[ωB97M-V//ωB97X-D3(BJ)] gas-phase reaction e + AlI → Al⁺ + I + 2e (remark: not checked against measurements): 0 K thermochemical threshold energy = 9.35 eV
[ωB97M-V//ωB97X-D3(BJ)] the gas-phase dissociative ionization e⁻ + BH3(AsH3) → BH3 + AsH3⁺ + 2 e⁻ (remark: not checked against measurements): 0 K thermochemical threshold energy = 10.32 eV
[B2GP-PLYP-D3(BJ)//ωB97X-D3(BJ)] gas-phase dissociative electron attachment e⁻ + SnH3(NHMe) → SnH2(NHMe)⁻ + H (remark: not checked against measurements): 0 K thermochemical threshold energy = 1.17 eV
[ωB97M-V//ωB97X-D3(BJ)] gas-phase ion-pair formation e⁻ + SiF3(StBu) → SiF2(StBu)⁺ + F⁻ + e⁻ (remark: not checked against measurements): 0 K thermochemical threshold energy = 10.61 eV
[r²SCAN-D4//ωB97X-D3(BJ)] gas-phase EI fragmentation SOF₂ + e⁻ → [SOF]⁺ + F + 2e⁻ (remark: not checked against measurements): 0 K thermochemical threshold energy = 13.90 eV
[B2GP-PLYP-D3(BJ)//ωB97X-D3(BJ)] gas-phase dissociative electron attachment e⁻ + ZnH(OMe) → ZnH⁻ + OCH3 (remark: not checked against measurements): 0 K thermochemical threshold energy = 3.01 eV
[B2GP-PLYP-D3(BJ)//ωB97X-D3(BJ)] gas-phase EI fragmentation NbOBr₃ + e⁻ → [NbBr₃]⁺ + O + 2e⁻ (remark: not checked against measurements): 0 K thermochemical threshold energy = 15.37 eV
[ωB97M-V//ωB97X-D3(BJ)] gas-phase ion-pair dissociation e⁻ + MoF₂Cl₂ → MoFCl₂⁺ + F⁻ + e⁻ (remark: not checked against measurements): 0 K thermochemical threshold energy = 10.40 eV
[PBE0-D3(BJ)//ωB97X-D3(BJ)] dissociative electron capture by gaseous PtI₂ to give PtI + I⁻ (remark: not checked against measurements): 0 K thermochemical threshold energy = -0.28 eV
[CCSD(T)//ωB97X-D3(BJ)] the gas-phase dissociative electron attachment e⁻ + ClO3F → ClO3⁻ + F (remark: not checked against measurements): 0 K thermochemical threshold energy = -1.41 eV
[CCSD(T)//ωB97X-D3(BJ)] gas-phase EI fragmentation AsF₅ + e⁻ → [AsF₄]⁺ + F + 2e⁻ (remark: not checked against measurements): 0 K thermochemical threshold energy = 13.72 eV
[CCSD(T)//ωB97X-D3(BJ)] dissociative ionization of gaseous W(OH) to W + OH⁺ + 2 e⁻ by electron impact (remark: not checked against measurements; includes a large, rough spin-orbit shift; a ground state's spin is unsure): 0 K thermochemical threshold energy = 17.40 eV
[CCSD(T)//ωB97X-D3(BJ)] the gas-phase dissociative ionization e⁻ + BMe2(OSiH3) → BMe2 + SiH3O⁺ (rearranged) + 2 e⁻ (remark: not checked against measurements): 0 K thermochemical threshold energy = 12.63 eV
[ωB97M-V//ωB97X-D3(BJ)] dipolar dissociation (DD) channel e⁻ + GaCl₂(OH) → [OH]⁻ + [GaCl₂]⁺ + e⁻ (gas phase) (remark: not checked against measurements): 0 K thermochemical threshold energy = 10.61 eV
[ωB97M-V//ωB97X-D3(BJ)] dissociative attachment process e + SOBr → O + SBr⁻ in the gas phase (remark: not checked against measurements): 0 K thermochemical threshold energy = 2.12 eV
[B2GP-PLYP-D3(BJ)//ωB97X-D3(BJ)] gas-phase dissociative electron attachment e⁻ + InH2Ph → InH2⁻ + Ph (remark: not checked against measurements): 0 K thermochemical threshold energy = 1.96 eV